## Cu₂W₄O₁₃ (C2/m)
HSE06 results
calculated minimum direct band gap: 1.63 eV
calculated E_g^SOC: 1.47 eV
density ρ: 6.85 g/cm³
E_compound − E_competing phases: 8 meV per atom

## Mn(O₂)(OH)₂·4H₂O (C2/c)
r2SCAN+U+rVV10 results
site magnetic moment (max.): 2.54 Bohr magnetons
μ_0M: 0.00 T
energy by which FM order is favored over the best competing order: -53 meV per magnetic atom

## ZrGe3 (I4/mmm)
r2SCAN results
magnetization M: 0.0 μB per atom

## Cd2Cr4TeS7 (R3m)
r2SCAN results
bulk modulus B: 82 GPa

## SnAs₂Te₄ (R-3m)
r2SCAN+rVV10 results
density ρ: 6.35 g/cm³
E_compound − E_competing phases: 30 meV per atom
cohesive energy per atom: 2.86 eV/atom

## Li₆Mn₂ON₂S (P4mm), (102) surface
r2SCAN results
surface energy γ: 0.6 J m-2

## LiCa₂RhH₅ (P4/mmm)
r2SCAN results
mean atomic volume: 11 Å^3/atom

## As₂Se₃ (C2/m), (201) surface
r2SCAN results
surface energy γ: 0.1 J m-2

## ZrTiVMn₃ (P-3m1)
PBEsol+DMFT at 600 K with a fixed double counting, paramagnetic results
paramagnetic DMFT band gap: 0.0 eV
effective mass enhancement from dynamical mean-field theory: 1.86
γ_DMFT per f.u.: 41.4 mJ/(mol K²)
max. local √⟨m_z²⟩ (DMFT): 2.31 Bohr magnetons
maximum persistent local magnetic moment along one axis in the paramagnetic state (DMFT): 0.92 Bohr magnetons

## Ni₄Co₃V₉C₃₆Cl₃₂ (P1)
r2SCAN+rVV10 results
density ρ: 2.95 g/cm³
E_compound − E_competing phases: 17 meV per atom
cohesive energy per atom: 5.57 eV/atom

## MnFe₃In₄O₁₂ (Pmmn)
r2SCAN+U results
calculated bandgap energy: 1.9 eV

## LiSiBO₄ (I-4)
r2SCAN results
shear elastic modulus: 77 GPa
Young's modulus E: 184 GPa